DFT results

r²SCAN+rVV10 gives a 6-atom Ru cluster on α-cristobalite SiO2(101) with 4.9 F per nm² (lowest form found, unreacted with the surface) (remark: this method missed its lab check; rests on an intact structure that is metastable against reacting with the surface) a binding energy per atom against isolated adatoms (positive if bound) of 2.99 eV, an energy per atom relative to the bulk metal of 3.17 eV, a binding energy per atom against free atoms (positive if bound) of 3.50 eV, an energy to split into adsorbed clusters of 4 and 2 atoms of 5.99 eV and an energy to split into adsorbed clusters of 3 and 3 atoms of 5.35 eV.